Calculated properties

α-cristobalite SiO<sub>2</sub>(101) with single silanols (one OH per surface Si) at 4.9 per nm², reaction O-Sn(NMe2)3* + H2O → O-Sn(NMe2)2(OH)* + HNMe2 (co-reactant's ligand exchange; following O-H* + Sn(NMe2)4 → O-Sn(NMe2)3* + HNMe2; the grafted Sn is bonded to one O of the surface), slab model with a 1.63 nm² lateral cell by r2SCAN+rVV10 → length of the new Sn-O bond in the product 2.02 Å, length of the new H-O bond in the product 0.98 Å
hydroxylated rutile SnO<sub>2</sub>(110) at terminal and bridging OH coverages of 4.7 and 4.7 per nm², reaction (O)2Sn(NMe2)2* + H2O → (O)2Sn(NMe2)(OH)* + HNMe2 (co-reactant's ligand exchange; following O-H* + Sn(NMe2)4 → O-Sn(NMe2)3* + HNMe2 and then O-H* + O-Sn(NMe2)3* → (O)2Sn(NMe2)2* + HNMe2; the grafted Sn is bonded to two O of the surface), slab model with a 1.29 nm² lateral cell by r2SCAN+rVV10 (remark: sensitive to the slab's thickness; the starting fragment isn't quite the equation's) → length of the new Sn-O bond in the product 1.95 Å